SiO₂(101) (α-cristobalite, single SiOH: 4.9 nm⁻²), C atom (in C12H33N4Ti; bonded to 3 H and N; one of 4 alike) of reacted Ti(NEtMe)4 (turned into C12H33N4Ti (with H from the slab, on O)), coverage = 0.61/nm2 by HSE06 ΔSCF on r2SCAN+rVV10 geometries (remark: not checked against measurements; other products may be lower) → core-level C 1s binding-energy shift (relative to C bonded to 3 H and N in gaseous Ti(NEtMe)4) -0.11 eV